First-principles data

hybrid DFT (HSE06) gives Ca6AlGaO2 (Fm-3m, No. 225) (remark: doubtful: it includes the strain energy of another functional's geometry) a formation energy from the elements of -1.34 eV per atom.